DFT results

Crystal; Symmetry; Case; Theory; Result
hexagonal N2TaW; P-6m2; C_N defect, 1 of 18 replaced; PBEsol; energy of substitution 0.12 eV
monoclinic In3SSe2; Cm; two-dimensional crystal, number of layers: 2; PET-MAD-S 1.6+D3(BJ) (machine-learned potential); cleavage energy 0.30 J m⁻²